Calculated properties

HfO2 (Pca21), Na on Hf's site | DD-RSH-CAM | nearest-neighbor Na-O distance (charge state +1) 2.06 Å | sodium displacement from the lattice site in the +1 charge state 0.37 Å | nearest-neighbor Na-O distance (charge state 0) 2.06 Å | sodium displacement from the lattice site in the 0 charge state 0.29 Å | nearest-neighbor Na-O distance (charge state -1) 2.05 Å | sodium displacement from the lattice site in the -1 charge state 0.25 Å
ZrO2 (P42/nmc), interstitial Na | DD-RSH-CAM | nearest-neighbor Na-O distance (charge state +1) 2.17 Å | nearest-neighbor Na-O distance (charge state 0) 2.18 Å
HfZrO4 (Cmmm), Na on Zr's site | r2SCAN | nearest-neighbor Na-O distance (charge state -2) 2.22 Å | sodium displacement from the lattice site in the -2 charge state 0.05 Å